DFT results

a free-standing (111) film of 5 cation layers cut from cubic (Fm-3m) HfO2, with 4 H2O taken up on each face per 44 Å² cell by r2SCAN+rVV10 (remark: not checked against measurements; the film left that phase as it relaxed, and what it became depends on the search) -> mean nearest-neighbor cation–anion distance in cation layer 1 from the surface (two-face average) 2.112 Å, mean nearest-neighbor cation–anion distance in cation layer 2 from the surface (two-face average) 2.129 Å, mean nearest-neighbor cation–anion distance in cation layer 3 from the surface (two-face average) 2.131 Å
free-standing (101) slab of polar orthorhombic (Pca21) Hf0.5Zr0.5O2 with 8 cation layers, polar axis along c, alternating Hf/Zr layers, 1 extra O per 37 Å² on each face, bound as peroxide by r2SCAN+rVV10 (remark: not checked against measurements; it may have no barrier to the lower form; only metastable) -> bond length averaged over cation layer 1 counting inward from the face toward which the polarization points 2.100 Å, bond length averaged over cation layer 2 counting inward from the face toward which the polarization points 2.141 Å, bond length averaged over cation layer 3 counting inward from the face toward which the polarization points 2.146 Å, bond length averaged over cation layer 4 counting inward from the face toward which the polarization points 2.120 Å, bond length averaged over cation layer 5 counting inward from the face toward which the polarization points 2.125 Å, bond length averaged over cation layer 6 counting inward from the face toward which the polarization points 2.157 Å
free-standing rutile (P42/mnm) TiO2(110) slab with 4 cation layers, 2×1 surface cell of 38 Å², each face with 1 units of 3 O exchanged for 2 N by r2SCAN+rVV10 (remark: not checked against measurements) -> mean nearest-neighbor cation–anion distance in cation layer 1 from the surface (two-face average) 1.905 Å, mean nearest-neighbor cation–anion distance in cation layer 2 from the surface (two-face average) 1.959 Å